| formula | symmetry | method | remark | result |
|---|---|---|---|---|
| Rh1 Ru2 | #15 | GGA-PBE | - | lattice parameter along the a axis 8.167 Å; b lattice parameter 4.718 Å; unit-cell parameter c 5.102 Å; mass per unit volume 12.21 g/cm³; ⟨d_NN⟩ 2.662 Å; conventional unit cell angle β 122.4 degrees |
| Si2 Ti1 V1 | #47 | DFT-LDA | without LO-TO splitting | top zone-centre optical mode 439 cm⁻¹ |